First-principles data

We ran DFT-PBEsol on MoRh2 [P63/mmc] and found that its product of resistivity and electron mean free path in the ab plane is 10.06 10⁻¹⁶ Ω m², its bulk resistivity × MFP, c direction is 12.23 10⁻¹⁶ Ω m², its Hill-averaged Poisson ratio is 0.366, its longitudinal wave velocity of the polycrystalline aggregate is 5.843 km s⁻¹, its transverse acoustic velocity vT in polycrystalline form is 2.686 km s⁻¹ and its θD from elastic constants is 371.3 K.